Computed values

hexagonal Mn<sub>2</sub>N (dimanganese nitride) (P6<sub>3</sub>/mmc) by PET-OMat-S (machine-learned potential) => heat of formation -0.4 eV/atom